Q: What does DFT-HSE06 give for cubic Ni₂Al (space group Fd-3m, No. 227)?
A: The computed E_g is 0.00 eV.

Task: estimate the DFT-PBEsol result for cubic NaLuRuH₆ (space group F-43m, No. 216) (+6.75% [110]/[001] shear strain).
Answer: computed E_g 2.51 eV

Q: What does evGW0@r2SCAN give for trigonal SrGeSeO₆ (space group P312, No. 149) (constrained to the SrGeTeO₆ lattice)?
A: The computed E_g is 5.03 eV.

When SnS2 (P-3m1) is measured, the band gap is 2.1 eV (n-type).
Task: estimate the DFT (LDA) result for 2H-SnS2 (space group P-3m1).
Answer: computed E_g 1.00 eV

Task: estimate the DFT-HSE06 result for LiRhF4 (space group Cmmm) (+2.4% uniaxial strain along [010]).
Answer: computed E_g 3.70 eV

Task: estimate the DFT-r2SCAN result for rhombohedral Sr₃CuAg₂As₃ (space group R32, No. 155) (at 4 GPa).
Answer: computed E_g 0.00 eV

Q: What does HISS give for tetragonal TiPtAg (space group I4mm, No. 107)?
A: The computed E_g is 0.00 eV.

Q: What does DFT-HSE06 give for Cu2CdSnS2Te2 (space group Fmm2) (at 2 GPa)?
A: The computed E_g is 0.62 eV.